Compound	Space group	System	Functional	Remark	Result
oxidation of the Ge–Ge bond in the Ge model cluster GeH₂(GeH₃)-GeH₃ by aqueous H₂SO₅	-	3 extra explicit H2O, preassociated etchant at 1 mol/L, concerted oxidation	LC-ωPBE-D3(BJ)/SMD//B3LYP-D4	this method missed its lab check; the change with temperature is unreliable; B3LYP-D4 and ωB97M-V disagree, so the saddle may be misplaced; ωB97M-V's barriers for Ge and SiGe are far above those from measured etch rates	log10 of the Eyring rate per bond in s⁻¹ (80 °C, 1 mol/L of preassociated etchant) -13.4; log10 of the Eyring rate per bond in s⁻¹ (130 °C, 1 mol/L of preassociated etchant) -11.2
isolated neutral Zr–Ag diatomic system	-	lowest electronic state found, relative to the separated-atom limit	scalar-relativistic PBE0	not checked against measurements	interaction energy (1.3 Å apart) 52.58 eV; interaction energy (1.4 Å apart) 34.08 eV; interaction energy (1.5 Å apart) 22.09 eV; interaction energy (1.6 Å apart) 14.24 eV; interaction energy (1.8 Å apart) 5.669 eV; interaction energy (2 Å apart) 1.634 eV
low quartz (O₂Si)	-	oxygen-site carbon next to silicon-site magnesium (C_O–Mg_Si), charge 0, C1 symmetry, atom: the defect's C, with 1 O and 1 Si as neighbours	r2SCAN meta-GGA	the ground state's spin is unsure	on-site force constant (stiffest axis, with all other atoms held) 50.2 eV/Å²; on-site force constant (middle axis, with all other atoms held) 7.76 eV/Å²; on-site force constant (softest axis, with all other atoms held) 3.49 eV/Å²
fluorosilicate glass (SiOF) with 7% F (modelled as Si36F8O68)	-	one HCl molecule	transition-state theory on r2SCAN on r2SCAN+rVV10 geometries	not checked against measurements; the glass is a bond-switching model; uncertain by an order of magnitude or more; a real film may be far more permeable	log10 of the permeability in mol/(m s Pa) (dilute gas, 200 °C, median over 5 cells) -25.0; log10 of the permeability in mol/(m s Pa) (dilute gas, 400 °C, median over 5 cells) -22.0; log10 of the permeability in mol/(m s Pa) (dilute gas, 900 °C, median over 5 cells) -18.8
Pca2₁ ZrO₂ with 6.25% Al on cation sites, compensated by vacancies on 1.56% of O sites	-	ε = 0% (biaxial), (111) film, Zr₃₀Al₂O₆₃ SQS supercell, uniform P reversal, oxygen moving across the cation planes via a Pbcm structure	r2SCAN meta-GGA	not checked against measurements	switching barrier 143.6 meV per formula unit; energy of the reversed state relative to the start, with the dopants left in place 15.1 meV per formula unit; spontaneous polarization (half the charge switched along c) 75.1 μC/cm²
CO* on O-precovered Ru(101̄5), 8.9 O nm⁻²	-	in-plane cell area 1.35 nm²	r2SCAN+rVV10//rev-vdW-DF2	the same calculation in rev-vdW-DF2 missed its lab check on clean surfaces; the search may have missed a lower arrangement of the layer	adsorption energy (negative if bound) -1.65 eV; change in adsorption energy from the clean surface (positive if weaker) 0.75 eV
Ta	Im-3m	randomly placed Al atoms on Ta sites, 3.0 per 100 lattice sites	DFT (PBEsol)	-	density of states at the Fermi level 1.2 states/(eV atom)
adatom of tantalum on the C40 TaSi₂(112̄0) surface terminated by both silicon and tantalum	-	bulk-truncated surface, most stable termination	RPBE + transition-state theory with r2SCAN vibrations	the same calculation in r2SCAN missed its lab check on pure metals' adatoms; a lower path may exist; this ideal face wouldn't be stable in equilibrium	log10 of the defect's own diffusion coefficient in cm²/s at 300 °C (along [001]) -31.3; log10 of the surface mass-transport diffusivity δD in cm³/s at 100 °C (along [001], stoichiometric crystal) -67.3; log10 of the surface mass-transport diffusivity δD in cm³/s at 300 °C (along [001], stoichiometric crystal) -47.1; log10 of the surface mass-transport diffusivity δD in cm³/s at 400 °C (along [001], stoichiometric crystal) -41.5